Calculated properties

LuYCl3F3 [Fmm2] by PET-MAD-S 1.6 (machine-learned potential) (remark: doubtful: the cell and its end members may not have kept one structure) => energy of mixing from YLuF6 and YLuCl6 in the Fm-3m structure -8.247 meV/atom
LuYCl5F [I4mm] by PET-MAD-S 1.6 (machine-learned potential) (remark: doubtful: the cell and its end members may not have kept one structure) => energy of mixing from YLuF6 and YLuCl6 in the Fm-3m structure 11.70 meV/atom